Formula  Space group  Case  Method  Remark  Result
clean Pt(111) surface  -  Co atom (in C5H5Co; bonded to 5 C, and to 3 Pt of the surface) of the adsorbed product of the step Co(C5H5)(CO)* → Co(C5H5)* + CO* (earlier: CoCp(CO)2 dissociates at its bond to CO), adsorbate coverage of 0.94 per nm²  r2SCAN ΔSCF on r2SCAN+rVV10 geometries  not checked against measurements; the program warned about the relaxation's electronic state; the product may have lower forms; less sure for a transition metal in a compound  core-level Co 2p3/2 binding-energy shift (relative to Co bonded to 7 C in gaseous CoCp(CO)2, after adding the adsorbate-free surface's work function) -2.25 eV; initial-state part of the Co 2p3/2 shift (relative to Co bonded to 7 C in gaseous CoCp(CO)2, after adding the adsorbate-free surface's work function) 0.94 eV; final-state (screening) part of the Co 2p3/2 shift (relative to Co bonded to 7 C in gaseous CoCp(CO)2, after adding the adsorbate-free surface's work function) -3.19 eV
product complex of the gas-phase ligand exchange AlHCl2 + AlH3 → AlH2Cl + AlH2Cl  -  multiplicity = 1  r2SCAN-D4//ωB97X-D3(BJ)  not checked against measurements  enthalpy at 298 K relative to the separated reactants -136.6 kJ/mol
a shorted capacitor of wurtzite Al0.67Sc0.33N (0001) between Pt(111) electrodes  -  8 cation planes thick, ordered alloy with zigzag chains of the rarer cation, fcc Pt strained to fit the film, abrupt single-domain model, polarized from bottom to top, with one N vacancy in the outermost layer at the bottom interface, one per 55 Å², neutral cell, planes counted from the interface that the polarization points away from  r2SCAN+rVV10  not checked against measurements  out-of-plane polar cation-anion offset in cation plane 7 0.52 Å; out-of-plane polar cation-anion offset in cation plane 8 0.57 Å
TiN (titanium nitride)  Fm-3m  type A step edge (close-packed, square-microfaceted) on the titanium-terminated (111) face, single-height step on vicinal (112) with 6.9 Å wide terraces, no reconstruction, PBEsol lowest-energy edge at midpoint chemical potentials, minimum coordination number 3 at N, 1.3 extra N atoms per repeat unit with respect to the bulk and terraces  GGA-PBEsol  the same calculation in r2SCAN+rVV10 missed its lab check; the unreconstructed terrace may be unstable against steps  step formation energy per period (chemical potentials midway between the pure elements' limits) -671 meV; step formation energy per length (chemical potentials midway between the pure elements' limits) -225.2 meV/Å; step formation energy per period (Ti-rich, at pure Ti's chemical potential) 1921 meV; step formation energy per period (N-rich, at pure N's chemical potential) -3262 meV
Zn0.67Mg0.33O in the flat-layer P6_3/mmc-type hexagonal structure (planarity imposed), cation sites 2.08% occupied by Si and 2.08% vacant for charge neutrality  -  no applied stress, one SQS realization with cell contents Zn30Mg16SiO48  HSE06 on r2SCAN+rVV10 geometries  this method missed its lab check  calculated band gap (counting any defect levels) 2.92 eV
AlN (aluminum nitride)  -  complex of a hafnium-on-aluminum substitution and a titanium-on-aluminum substitution (HfAl–TiAl), charge -1, spin 3/2, about C1 symmetry, nucleus: Ti with 4 N at 2.07 to 2.18 Å, part of the defect and with the most spin  DD-PBE0 on HSE06 geometries  the ground state is unsure  net spin on the atom (in its Voronoi cell) 1.665 electrons
Nb (niobium)  Im-3m  iridium replacing niobium at the pure edge (1/2)⟨111⟩ dislocation, b = 1/2⟨111⟩, line direction ⟨112⟩, slip plane (110), defect spacing of 8.0 Å along the line  r2SCAN on PBEsol geometries  this method missed its lab check in other metals  binding energy to the dislocation (positive if they attract) 0.04 eV
3C-silicon carbide  F-43m  complex of a boron-on-carbon substitution and a missing carbon atom (BC–VC), 3C host, defect with charge +1 and Cs point-group symmetry  RPBE at r2SCAN's lattice  -  mean distance from B to 3 Si neighbours (for the defect's B) 1.901 Å
substitutional nitrogen (N_O) near the interface in an amorphous HfO2-on-InGa3Zn2O8 stack, both layers amorphous  -  site with 2 Hf and 1 In neighbors in amorphous InGa3Zn2O8, 0.1 Å away from interface 1  r²SCAN  one site in one model; shallow levels aren't counted; includes a wider rearrangement of the stack; a more oxidized form may be more stable  stable charge with the Fermi level at the VBM of amorphous InGa3Zn2O8 5 e; stable charge with the Fermi level at the CBM of amorphous InGa3Zn2O8 3 e
amorphous indium zinc oxide with an atomic In:Zn ratio of 1:2  -  O atom (bonded to 1 In and 3 Zn; 2.99 Å from the defect) at interstitial H (charge -1; as H on metal; nearest metals Zn at 1.7 Å, In at 2.0 Å, Zn at 2.7 Å, In at 2.8 Å and Zn at 2.9 Å)  LAK on r2SCAN geometries  such values missed their lab check; a learned potential made the glass; usually not the lowest form at this charge; includes a lasting rearrangement of the glass  quadrupole coupling C_Q of ¹⁷O -2.34 MHz
amorphous In-Ga-Zn oxide (In:Ga:Zn = 10:1:1)  -  In atom (bonded to 6 O at 2.09 to 2.34 Å), defect-free, quenched sample 5  LAK on r2SCAN geometries  such values missed their lab check, which had only other elements; a learned potential made the glass  quadrupole coupling C_Q of ¹¹⁵In -158 MHz
wurtzite ZnO:Y with 4.17% cation-site substitution and 2.08% of cation sites vacant for charge compensation  -  no applied stress, one SQS realization with cell contents Zn45Y2O48  r2SCAN+rVV10  -  volume per cation site 23.59 Å³; c/a ratio 1.599; mean internal parameter u 0.3806